In the lab, InP (F-43m) shows a Poisson's ratio of 0.36, a longitudinal speed of sound of 5.16 km/s and a transverse speed of sound of 3.08 km/s. In the lab, InP (zincblende, F-43m) shows a Debye temperature of 321 K (300 K). SOGGA predicts that rock-salt InP (space group Fm-3m) has a Voigt-Reuss-Hill Poisson ratio ν_VRH of 0.309, a polycrystalline P-wave velocity of 4.846 km s⁻¹, a polycrystalline transverse sound velocity of 2.548 km s⁻¹ and a Debye temperature (elastic) of 312.4 K.
r2SCAN gives tantalum monoarsenide (TaAs) (space group Pnma) a density of electronic states g(E) within roughly 0.4 eV on either side of the Fermi level of 0.364 states/eV per atom.
HSE06 gives HfTaCr4 intermetallic (space group F-43m) a calculated band gap Eg of 0.0 eV.
HSE06 gives Cu2GeSTe2 (space group Imm2) a calculated band gap Eg of 0.0 eV.
PBEsol gives GdLuO3 (gadolinium lutetium oxide) (space group P-3m1) (2/2 superlattice) a directionally averaged hole effective mass (harmonic mean) of 0.962 mₑ and a maximum atom-resolved spin moment of 6.773 μ_B.
PBEsol predicts that Ir2Co3Ni3 intermetallic (space group Pmm2) (1/1 superlattice) has a cell volume per atom of 12 A^3/atom.
PBEsol predicts that FeCo2Ir2ZnGa2 (space group P4/mmm) (2/2 superlattice) has a calculated band gap Eg of 0.0 eV.
r2SCAN+D4 predicts that indium(II) selenide (InSe) (space group Pnnm) has a strong optical absorption onset E_onset at 10 μm⁻¹ of 1.916 eV, a reflectivity at 589 nm of 37.19 %, a refractive index at 589 nm of 3.989, an imaginary part of the refractive index at 589 nm of 0.717, a refractive index at 193 nm of 1.619 and an imaginary part of the refractive index at 193 nm of 2.096.
TASK predicts that YbPtPb2 intermetallic (space group P4/mmm) has a reflectivity at 589 nm of 77.58 %, a refractive index at 589 nm of 1.479, an imaginary part of the refractive index at 589 nm of 4.500, a refractive index at 193 nm of 0.935 and an imaginary part of the refractive index at 193 nm of 1.486.
r2SCAN gives Ba2Co3Rh3Pb4 intermetallic (space group P6/mmm) (2/2 superlattice) a net magnetization of 0.3 μB/atom.
Measurements on InTe (I4/mcm) find a formation enthalpy of -17.2 kcal/mol (298 K). LDA gives InTe (space group P63/mmc) (remark: doubtful: it includes the strain energy of another functional's geometry) a formation energy per atom of -0.3 eV atom⁻¹.
Stillinger-Weber (force field) gives ordered CdSe0.5S0.5 (space group P3m1) (3/3 superlattice) a bulk modulus B0 of 57 GPa.
r2SCAN gives Ti3Nb3Si2 (titanium niobium silicide) (space group P21/m) (2/2 superlattice) a density of electronic states g(E) within roughly 0.4 eV on either side of the Fermi level of 0.812 states/eV per atom.
RPA@r2SCAN gives orthorhombic VIr a formation energy per atom of -0.6 eV atom⁻¹.
mTASK predicts that a two-dimensional structure of MnSeTe (2L, θ = 180°, Se atop Se) has a density of electronic states g(E) within roughly 0.2 eV on either side of the Fermi level of 0.370 states/eV per atom, a spin polarisation in the vicinity of the Fermi level of 75.87 % and a maximum atom-resolved spin moment of 4.006 μ_B.
PBEsol predicts that Ti2TaWMo2Co2 (space group Pmm2) (2/2 superlattice) has an average distance between Ta and its 14 nearest neighbours of 2.850 Å.
PET-OMat-S (machine-learned potential) gives LaNiSnGe (lanthanum nickel tin germanide) (space group Cmcm) a highest phonon frequency at q = 0 for the cell used in the calculation of 232.3 cm-1.
rVV10 gives a two-dimensional structure of Ni3GaTe2 (nickel gallium telluride) a WF of 4.4 eV.
HSE06 gives Cu2GeTeSe2 (space group Cmc21) a median photon energy hν for optical transitions of 3.718 eV.
PBEsol predicts that BaIrS2 (barium iridium sulfide) (space group Cmcm) has a formation energy per atom of -1.1 eV atom⁻¹.
PBEsol gives Ti4IrCu intermetallic (space group P4/mmm) a cell volume per atom of 15 A^3/atom.
TPSS gives InSn intermetallic (space group P-6m2) (1/1 superlattice) a cell volume per atom of 27 A^3/atom.
HSE06 predicts that LaYFe2C4 (lanthanum yttrium iron carbide) (space group P1) (1/1 superlattice) has a calculated band gap Eg of 0.0 eV.
r2SCAN+D3(BJ) gives Zr4S5Se2Te (space group P3m1) a density of 4.553 g/cm³, an average nearest-neighbor distance of 2.611 Å, a lattice parameter along the a axis of 3.736 Å, a lattice constant c of 24.46 Å and an average distance between Zr and its 6 nearest neighbours of 2.638 Å.